DFT results

When the reaction triazole → C2H2N3* + H* (by N-H scission, opening one of the surface's Si-O bonds; triazole = 1,2,4-triazole) on amorphous SiO$_2$ surface with an OH density of 4.1 nm⁻² (at a gas pressure of 10 Pa, in a 1.45 nm² simulation cell) is calculated with transition-state theory on HSE06-D3(BJ)//r2SCAN+rVV10 (remark: r2SCAN+rVV10 missed its lab check on sticking probabilities; one patch of a glass that a learned potential made; the product can fall back, so it assumes a further step that takes 1 s; the slab has a lower form; with estimated vibrations), the log10 of the net rate per site in s⁻¹, ignoring competing reactions (150 °C) is -15.6, the log10 of the net rate per site in s⁻¹, ignoring competing reactions (250 °C) is -14.8, the log10 of the net rate per site in s⁻¹, ignoring competing reactions (350 °C) is -14.8 and the log10 of the net rate per site in s⁻¹, ignoring competing reactions (450 °C) is -14.8.
When the reaction pyrrole → NC4H4* + H* (by N-H scission, opening one of the surface's Si-N bonds) on NH$_2$/NH-terminated amorphous Si$_3$N$_4$ (4.3 NH$_2$/nm², 4.3 NH/nm²) (at a gas pressure of 10 Pa, in a 1.16 nm² simulation cell) is calculated with transition-state theory on rev-vdW-DF2//r2SCAN+rVV10 (remark: this method missed its lab check on sticking probabilities; a lower path may exist; its edge-sharing tetrahedra may be unusually reactive; one patch of a glass that a learned potential made; the product can fall back, so it assumes a further step that takes 1 s; the slab has a lower form), the log10 of the net rate per site in s⁻¹, ignoring competing reactions (150 °C) is -8.4, the log10 of the net rate per site in s⁻¹, ignoring competing reactions (250 °C) is -8.1, the log10 of the net rate per site in s⁻¹, ignoring competing reactions (350 °C) is -8.8 and the log10 of the net rate per site in s⁻¹, ignoring competing reactions (450 °C) is -9.4.
When the reaction MoO2Cl2 → MoOCl2* + O* at a full inhibitor layer of 3-hexyne (bound by hexyne → C6H9* + ½ H2; 3.2 per nm²) on clean Ru(0001) surface (at a gas pressure of 10 Pa, in a 1.57 nm² simulation cell) is calculated with transition-state theory on rev-vdW-DF2//r2SCAN+rVV10 (remark: not checked against measurements; from a constrained structure, not a true saddle; the inhibitors move aside, over an unknown barrier; the product can fall back, so it assumes a further step that takes 1 s; the top may be a constrained point on the way into the layer; with estimated vibrations), the log10 of the net rate per site in s⁻¹, ignoring competing reactions (250 °C) is -9.6, the log10 of the net rate per site in s⁻¹, ignoring competing reactions (400 °C) is -10.5 and the log10 of the net rate per site in s⁻¹, ignoring competing reactions (550 °C) is -11.0.
When the reaction [C2H5O]* + MoCl5 → Cl* + [C2H5O]MoCl4 at a full inhibitor layer of ethanol (bound by EtOH + OH* → C2H5O* + H2O; 5.4 per nm²) on amorphous Al$_2$O$_3$ surface with an OH density of 7.2 nm⁻² (at a gas pressure of 10 Pa, in a 1.11 nm² simulation cell) is calculated with transition-state theory on optB88-vdW//r2SCAN+rVV10 (remark: not checked against measurements; from a constrained structure, not a true saddle; in the adsorbed product the ligand only bridges to the surface; one patch of a glass that a learned potential made; the slab has a lower form; with estimated vibrations), the log10 of the net rate per site in s⁻¹, ignoring competing reactions (250 °C) is 2.7, the log10 of the net rate per site in s⁻¹, ignoring competing reactions (400 °C) is 1.6 and the log10 of the net rate per site in s⁻¹, ignoring competing reactions (550 °C) is 0.9.
We ran transition-state theory on rev-vdW-DF2//r2SCAN+rVV10 on the reaction Ru(EtCp)(dmpd) → Ru(EtCp)* + dmpd* (Ru(EtCp)(dmpd) = (2,4-dimethylpentadienyl)(ethylcyclopentadienyl)ruthenium) at a full inhibitor layer of ethanol (bound by EtOH → C2H5O* + ½ H2; 6.7 per nm²), less one molecule per cell, on pristine (100) surface of TiN (at a gas pressure of 10 Pa, in a 1.78 nm² simulation cell) (remark: not checked against measurements; from a constrained structure, not a true saddle; the final products' energy is unknown; with estimated vibrations) and found that its log10 of the net rate per site in s⁻¹, ignoring competing reactions (150 °C) is -73.3, its log10 of the net rate per site in s⁻¹, ignoring competing reactions (250 °C) is -59.6 and its log10 of the net rate per site in s⁻¹, ignoring competing reactions (350 °C) is -50.2.
When the reaction Ru(EtCp)2 → Ru(EtCp)* + EtCp* (Ru(EtCp)2 = bis(ethylcyclopentadienyl)ruthenium) at a full inhibitor layer of hexanethiol (bound by HexSH → C6H13S* + ½ H2; 6.1 per nm²), less one molecule per cell, on bare Cu(111) (1.48 nm² cell, gas at 10 Pa) is calculated with transition-state theory on r2SCAN+rVV10 (remark: not checked against measurements; from a constrained structure, not a true saddle; the final products' energy is unknown; the inhibitors move aside, over an unknown barrier; with estimated vibrations), the log10 of the net rate per site in s⁻¹, ignoring competing reactions (150 °C) is -65.3, the log10 of the net rate per site in s⁻¹, ignoring competing reactions (250 °C) is -52.9 and the log10 of the net rate per site in s⁻¹, ignoring competing reactions (350 °C) is -44.5.
When the reaction O-H* + HfCp2Cl2 → O-Hf(C5H5)2Cl* + HCl (HfCp2Cl2 = dichlorobis(cyclopentadienyl)hafnium) at a full inhibitor layer of acetylacetone (enol) (bound by Hacac + OH* → C5H7O2* + H2O; 3.3 per nm²) on amorphous HfO2 with 6.7 OH per nm² (1.19 nm² cell, gas at 10 Pa) is calculated with transition-state theory on optB88-vdW//r2SCAN+rVV10 (remark: not checked against measurements; from a constrained structure, not a true saddle; one patch of a glass that a learned potential made; the final products' energy is unknown; with estimated vibrations), the log10 of the net rate per site in s⁻¹, ignoring competing reactions (150 °C) is -32.5, the log10 of the net rate per site in s⁻¹, ignoring competing reactions (250 °C) is -26.4 and the log10 of the net rate per site in s⁻¹, ignoring competing reactions (350 °C) is -22.2.
We ran transition-state theory on rev-vdW-DF2//r2SCAN+rVV10 on the reaction [C5H7O2]* + MoCp2H2 → H* + [C5H7O2]MoH(C5H5)2* (MoCp2H2 = bis(cyclopentadienyl)dihydridomolybdenum) at a full inhibitor layer of acetylacetone (enol) (bound by Hacac → C5H7O2* + ½ H2; 2.7 per nm²) on clean W(110) surface (at a gas pressure of 10 Pa, in a 1.48 nm² simulation cell) (remark: not checked against measurements; from a constrained structure, not a true saddle; the final products' energy is unknown; with estimated vibrations) and found that its log10 of the net rate per site in s⁻¹, ignoring competing reactions (150 °C) is -61.9, its log10 of the net rate per site in s⁻¹, ignoring competing reactions (250 °C) is -50.3 and its log10 of the net rate per site in s⁻¹, ignoring competing reactions (350 °C) is -42.4.